Simulation summary

orthorhombic Ba2InSbTe5 [Cmc2_1] | HSE06@PBE | calculated Eg^dir: 1.412 eV
Hf2MnCo [I4mm] | RPBE (remark: doubtful: the average over energy may be far from the value at the Fermi level itself, and can even change the other way) | density of states within about 0.4 eV of the Fermi energy: 0.707 states/eV per atom
tetragonal AlBP2 [P-4m2] | PBEsol | cell volume per atom: 15.7 Å^3/atom
tetragonal gold antimonide (AuSb3) [P4/mmm] | PBE (remark: doubtful) | density of states within about 0.2 eV of the Fermi energy: 0.466 states/eV per atom | mean Fermi speed: 10.24 10⁵ m/s
monoclinic indium aluminum phosphide (In3AlP4) [Cm] | PBEsol | mass per unit volume: 4.277 g/cc | ⟨dNN⟩: 2.454 Å | unit cell dimension a: 15.12 Å | b lattice parameter: 4.075 Å | lattice parameter c: 7.050 Å | ∠(a, c) of the conventional cell: 117.7 deg
SnGeS4, 2D sheet, uniaxial strain of -2% in the sheet plane, transverse to the shortest primitive vector | HSEsol | calculated Eg^dir: 1.706 eV
monoclinic magnesium zinc oxide (Mg3Zn5O8) [Pm], -1% uniaxial strain parallel to [001] | r²SCAN | unit cell dimension a: 7.564 Å | b lattice parameter: 3.267 Å | lattice parameter c: 7.668 Å | mass per unit volume: 4.641 g/cc | ⟨dNN⟩: 1.966 Å | min. O–1NN distance: 1.955 Å
Hf4SeS3Te4, 2D sheet, +1% equibiaxial in-plane strain | PBE (remark: doubtful) | density of states within about 0.2 eV of the Fermi energy: 0.154 states/eV per atom
monoclinic Pt2Ni2GeSi3 [Pm] | revPBE | cell volume per atom: 14.5 Å^3/atom
Na4BrCl3 [Pm-3m], +4.5% biaxial strain in the (001) plane | HSE06@PBE | calculated energy band gap: 5.85 eV
tetragonal lithium silver indium sulfide (LiAgIn2S4) [I-4], at the lattice parameters of LiAgIn2Se4 | PET-OMAD-S (machine-learned potential) | elastic modulus C44: 24.15 GPa
Pt3Co5Si8 [Cm] | MACE-MPA-0 (machine-learned potential) | cell volume per atom: 13.1 Å^3/atom
monoclinic Sc4InAl2GaN8 [P2/m], -1% uniaxial strain parallel to [010] | PBEsol | electron band mass: 0.25 mₑ
tetragonal TaNbCN [P4/mmm], +1.5% uniaxial strain parallel to [001] | SCAN | density of states within about 0.2 eV of the Fermi energy: 0.385 states/eV per atom | mean Fermi speed: 8.480 10⁵ m/s | strain-induced change in total energy: 4.534 meV per atom | σ (uniaxial, tension positive): 8.630 GPa
hexagonal magnesium selenide [P6_3mc], shear strain of +1.2% between the [11-20] and [1-100] directions | PBE | strain-induced change in total energy: 0.205 meV per atom | shear stress component: 0.207 GPa
orthorhombic barium strontium zirconium oxide (Ba3SrZr2O8) [Amm2], +3% uniaxial strain parallel to [001] | SevenNet-l3i5 (machine-learned potential) | strain-induced change in total energy: 6.861 meV per atom | σ (uniaxial, tension positive): 4.074 GPa